{"formula": "In2Hf2N", "sg": "P-6m2, #187", "xc": "r2SCAN", "volume [Å3/atom]": 18.8}
{"formula": "SrCu2O4", "sg": "P4/mnc", "xc": "r2SCAN+U", "volume [Å3/atom]": 14.0}
{"formula": "Sn7Mn2Cd7Ag16Te24S6I2", "sg": "Cm, #8", "xc": "r2SCAN+rVV10", "volume [Å3/atom]": 31.3}
{"formula": "ScGdRb2O4", "sg": "P2/c, #13", "xc": "HSE06", "volume [Å3/atom]": 16.2}